Formula & Space group & System & Method & Remark & Result \\
\hline
NbTa2Hf3C6 & #25 & - & r2SCAN meta-GGA & - & lattice constant a 3.213 Å; lattice constant b 4.549 Å; lattice constant c 9.645 Å \\
V5S8 & #12 & Ag_V (site 3 of 3), 1/10 substitution & GGA-PBEsol & doubtful & substitution energy 3.62 eV \\
Ni2NpGe2 & #139 & - & MACE-MPA-0 (machine-learned potential) & not the ground state & volume 16.2 Å³/atom \\
MgAu4CuAl2 & R-3m & (10-10) surface, 5.1 Å film & HSE12 & doubtful: it includes the strain energy of another functional's geometry & surface energy 0.86 J/m2 \\
stannite Cu2ZnGeS4 & I-42m & Co substituting for Ge, 1 in 4 & WC & doubtful: the moment doesn't fit the electron count, so bands are partly filled on this k-mesh & net spin moment of the cell 2.114 μB; largest spin moment on one atom 1.716 μB \\
Nb & Im-3m & Mn substituting for Nb, 1 in 54 & r2SCAN+rVV10 & doubtful & substitution energy 0.34 eV \\
Sc6Ru5Sn & C2/m & W substituting for Sc (9-fold site), 1 in 12 & HSE06 hybrid DFT & - & substitution energy 1.45 eV \\
LuNaPo2 & #166 & - & GGA-PBEsol & - & electron effective mass 0.41 m_e \\